Compound	System	Method	Remark	Result
gaseous InCl2(NH3)	name: amminedichloroindium	ωB97M-V//ωB97X-D3(BJ)	not checked against measurements	vertical ionisation energy (VIE) 8.10 eV; adiabatic ionization potential 6.97 eV; vertical first electron affinity 1.88 eV; electron affinity (adiabatic) 2.70 eV; VDE (anion) 3.50 eV
gaseous IrCp(CO)(PF3)	name: carbonyl(cyclopentadienyl)(trifluorophosphine)iridium	ωB97M-V//ωB97X-D3(BJ)	not checked against measurements	vertical ionisation energy (VIE) 7.79 eV; adiabatic ionization potential 7.36 eV; electron affinity (adiabatic) 0.33 eV; VDE (anion) 1.53 eV